Computed values

[ωB97M-V/SMD//B3LYP-D4 with 12 explicit outer waters and a learned potential's vibrations] the aqueous conversion of [Ta(C4H2O4)(OH)3(H2O)] (octahedral, singlet, ligand bound by 2 carboxyl O) to [Ta(C4H3O4)(OH)4(H2O)] (octahedral, singlet, ligand bound by 1 carboxyl O, protonated at carboxyl O), balanced by liquid water; ligand, in any protonation state: maleate (remark: not checked against measurements; unsure by about 10 kJ/mol): ΔG⦵ at 25 °C = 15.0 kJ mol⁻¹
[PBE0-D3(BJ)/SMD//B3LYP-D4 with no outer waters] aqueous conversion of [Mn(H3SiO4)(H2O)5]⁺ (octahedral, sextet, ligand bound by 1 O, protonated at O ×3) to [Mn(H3SiO4)(H2O)4]⁺ (trigonal bipyramidal, sextet, ligand bound by 1 O, protonated at O ×3), balanced by liquid water; ligand, in any protonation state: silicate (remark: not checked against measurements): ΔG⦵ at 25 °C = 2.2 kJ mol⁻¹
[r2SCAN-D4/SMD//B3LYP-D4 with no outer waters] aqueous conversion of [NbO(O2)2(OH)]²⁻ (roughly pentagonal pyramidal, singlet, ligand bound by 4 O) to [Nb(O2)2(OH)3]²⁻ (pentagonal bipyramidal, singlet, ligand bound by 4 O), balanced by liquid water; ligand, in any protonation state: peroxide (remark: not checked against measurements): ΔG⦵ at 25 °C = 18.6 kJ mol⁻¹
[r2SCAN-D4/SMD//B3LYP-D4 with no outer waters] the aqueous conversion of [Hf(C5H7O2)(OH)3(H2O)] (distorted octahedral, singlet, ligand bound by 2 carbonyl O) to [Hf(C5H7O2)(OH)3] (trigonal bipyramidal, singlet, ligand bound by 2 carbonyl O), balanced by liquid water; ligand, in any protonation state: acetylacetonate (remark: not checked against measurements): ΔG⦵ at 25 °C = 21.4 kJ mol⁻¹
[r2SCAN-D4/SMD//B3LYP-D4 with no outer waters] aqueous conversion of [In(C3H5O3)(H2O)4]²⁺ (octahedral, singlet, ligand bound by 1 alcohol OH and 1 carboxyl O, protonated at coordinated alcohol O) to [In(C3H5O3)(H2O)5]²⁺ (pentagonal bipyramidal, singlet, ligand bound by 2 carboxyl O, protonated at alcohol O), balanced by liquid water; ligand, in any protonation state: L-lactate (remark: not checked against measurements): ΔG⦵ at 25 °C = -6.0 kJ mol⁻¹
[LC-ωPBE-D3(BJ)/SMD//B3LYP-D4 with no outer waters] aqueous conversion of [NiF2(OH)(H2O)3]⁻ (distorted octahedral, triplet) to [NiF2(OH)(H2O)2]⁻ (square pyramidal, triplet), balanced by liquid water (remark: not checked against measurements): ΔG⦵ at 25 °C = -4.0 kJ mol⁻¹
[ωB97M-V/SMD//B3LYP-D4 with 12 explicit outer waters and a learned potential's vibrations] aqueous conversion of [CaCl(H2O)6]⁺ (pentagonal bipyramidal, singlet) to [CaCl(H2O)5]⁺ (octahedral, singlet), balanced by liquid water (remark: not checked against measurements; unsure by about 10 kJ/mol): ΔG⦵ at 25 °C = 10.0 kJ mol⁻¹
[r2SCAN-D4/SMD//B3LYP-D4 with no outer waters] the aqueous conversion of [Zn(C4H4O5)(H2O)5] (octahedral, singlet, ligand bound by 1 carboxyl O, protonated at alcohol O) to [Zn(C4H4O5)(H2O)4] (octahedral, singlet, ligand bound by 2 carboxyl O, protonated at alcohol O), balanced by liquid water; ligand, in any protonation state: L-malate (remark: not checked against measurements): ΔG⦵ at 25 °C = 14.1 kJ mol⁻¹